## TaC (tantalum carbide) [Fm-3m], free-standing 1.74 nm thick (110) film, 11 atomic layers, 300 K, current along [001]
PBEsol + non-self-consistent spin-orbit coupling on rescaled r2SCAN geometries results
remark: not checked against measurements
ballistic conductance per width (Fermi level shifted by -0.2 eV): 17.2 G₀/nm
ballistic conductance per width (Fermi level shifted by -0.1 eV): 17.6 G₀/nm
ballistic conductance per width (Fermi level shifted by +0.1 eV): 18.0 G₀/nm
ballistic conductance per width (Fermi level shifted by +0.2 eV): 18.9 G₀/nm

## TaN (tantalum nitride) [P-6m2], free-standing 1.3 nm thick (0001) film, 9 atomic layers, both faces Ta-terminated, with 6.7 N atoms/nm² adsorbed in an ordered layer on the top face, 300 K, current along [1-100]
PBEsol + non-self-consistent spin-orbit coupling on rescaled r2SCAN geometries results
remark: not checked against measurements; a slightly lower magnetic state may exist
ballistic conductance per width (Fermi level shifted by -0.2 eV): 8.35 G₀/nm
ballistic conductance per width (Fermi level shifted by -0.1 eV): 7.63 G₀/nm
ballistic conductance per width (Fermi level shifted by +0.1 eV): 6.20 G₀/nm
ballistic conductance per width (Fermi level shifted by +0.2 eV): 6.00 G₀/nm

## TiSi [Pnma], free-standing 1.75 nm thick (001) film, 28 atomic layers, both faces Si/Ti-terminated and cut 1.13 Å above the next Si/Ti layer, 300 K, current along [100]
PBEsol on rescaled r2SCAN geometries results
remark: not checked against measurements
ballistic conductance per width: 5.03 G₀/nm
ballistic conductance per cross-sectional area: 0.224 ×10¹⁵ S/m²
ratio to the bulk's ballistic conductance per area: 0.884
ratio to the bulk's conductivity (at the same constant relaxation time): 0.439

## Rh [Fm-3m], free-standing 3.95 nm thick (111) film, 18 atomic layers, 300 K, current along [10-1]
RPBE on rescaled r2SCAN geometries results
remark: not checked against measurements; functionals differ widely on its moments
ballistic conductance per width: 92.5 G₀/nm
ballistic conductance per cross-sectional area: 1.79 ×10¹⁵ S/m²
ratio to the bulk's ballistic conductance per area: 0.792
ratio to the bulk's conductivity (at the same constant relaxation time): 0.660